According to r2SCAN0, ordered Ba$_{0.75}$Sr$_{0.25}$CdSbBr [Pm] (remark: doubtful: it includes the strain energy of another functional's geometry) has an energy of mixing from SrCdSbBr and BaCdSbBr in the R-3m structure of -1.138 meV/atom.

According to r2SCAN, LaIrZn [P$\bar{6}$2m] has a volume of 20.8 Å³/atom.

According to HSE06, TaCo$_2$Al$_5$ (1 0 0) [I4/mmm] (d$_{slab}$ = 7.8 Å) (remark: doubtful: it includes the strain energy of another functional's geometry) has a surface energy of 2.42 J/m2.

According to HISS, yttrium at the scandium position (Y$_{Sc}$) in a sheet of scandium sesquiselenide (1/14 substitution) has an electron affinity of 4.60 eV.

According to PBEsol, iridium at the ruthenium position (Ir$_{Ru}$) (next to 1 Ag, 7 Al, 2 Co and 4 Ru) in Ru$_3$CoAgAl$_5$ [Cm] (1/9 substitution) has a substitution energy of -0.30 eV.

At the PBEsol level, LaCe$_3$Co$_2$Ni$_2$N$_2$ [Fmmm] shows a density of 7.968 g/cm³, a mean distance to the nearest neighbour of 2.295 Å, a lattice constant a of 7.111 Å, a lattice constant b of 9.700 Å, a lattice constant c of 9.940 Å and a mean distance from La to its 2 nearest neighbours of 2.565 Å.

According to PBEsol, neutral nitrogen at an interstitial site (N$_{i}$) in MgTa$_2$Pd$_9$ [P4/mmm] (24-atom supercell) has a density of states within about 0.4 eV of the Fermi level of 0.316 states/eV per atom.

According to HSE06, silicon at the molybdenum position (Si$_{Mo}$) in Mo$_2$Ga$_2$C [P6$_3$/mmc] (1/16 substitution) has a density of states within about 0.4 eV of the Fermi level of 0.323 states/eV per atom.